Compound; Symmetry; System; Functional; Lattice constant a [Å]; Lattice constant b [Å]; Lattice constant c [Å]; Density [g/cm³]; Mean distance to the nearest neighbour [Å]; Shortest distance from Al to its first shell of neighbours [Å]
Zn3Al2Ge3N8; Cmm2; +0.75% (001) biaxial strain; PBEsol; 6.415; 6.419; 8.817; 5.307; 1.861; 1.797